- w-BN in P63mc, neutral H interstitial, 36-atom cell, B-rich: DFT (r2SCAN) (remark: doubtful: it includes the strain energy of another functional's geometry) formation energy E_f 5.48 eV